Simulation summary

GAM gives a bromine substitutional on selenium (Br_Se) in tetragonal Sc5CSe4 (space group I4/m) (site fraction 1/12) (remark: doubtful: it includes the strain energy of another functional's geometry) a substitutional energy of 0.89 eV.
r2SCAN predicts that a nitrogen substitutional on oxygen (N_O) in matlockite-type EuOCl (site fraction 1/8) has a substitutional energy of 5.00 eV.
r2SCAN gives an yttrium substitutional on zirconium (Y_Zr) in cubic ZrV2O7 (space group Pa-3) (site fraction 1/4) a substitutional energy of 2.55 eV.
HSE06 gives a potassium substitutional on silver (K_Ag) in Cs2AgBiCl6 double perovskite (space group Fm-3m) (site fraction 1/4) (remark: doubtful: it includes the strain energy of another functional's geometry) a substitutional energy of -2.72 eV.